Within r2SCAN+rVV10, the etch step (*Si)2SiCl2 + HCl(g) → (*Si)SiCl3 + *SiH (HCl breaking the Si-Si back bond; once the site has reacted with 1 HCl) on Si(111) with every top Si atom bearing a single H (1.15 nm² cell) is found to have a zero-point vibrational energy correction to the barrier from the adsorbed state of -0.07 eV, a ZPE(TS) − ZPE(separated reactants) of -0.03 eV, a zero-point correction to the adsorption energy before reaction of 0.04 eV and a change in zero-point energy from the separated reactants to the product of 0.07 eV.

The etch step (*O)3Si(OH) + HF(g) → (*O)3SiF + H2O(g) (HF replacing OH) on α-quartz SiO2(10-10) with 7.6 vicinal silanols per nm² (1.31 nm² cell) was studied in r2SCAN+rVV10, where its ZPE(TS) − ZPE(adsorbed reactant) equals -0.06 eV, its ZPE correction to E_TS (referenced to the separated reactants) equals 0.03 eV, its ZPE correction to the reactant adsorption energy equals 0.09 eV and its ΔZPE of reaction (isolated reactants to isolated products) equals 0.00 eV.